O vacancy with added Cl near the amorphous SiO2/amorphous InGaZnO4 interface, in the amorphous InGaZnO4, 1.3 Å away from interface 1
functional: HISS
remark: one site in one model; shallow levels aren't counted
charge state stable throughout the band gap of amorphous InGaZnO4: 1 e